According to DFT (r2SCAN), RbInCr2O8 (space group C2/m, #12) has a Rb 4p orbital occupancy per atom of 6.0, a barycentre of the filled part of the Rb 4p band referenced to the valence band edge E_v of -7.87 eV, an In 5s orbital occupancy per atom of 0.5, a barycentre of the filled part of the In 5s band referenced to the valence band edge E_v of -5.30 eV, an In 5p orbital occupancy per atom of 0.6 and a barycentre of the filled part of the In 5p band referenced to the valence band edge E_v of -3.72 eV.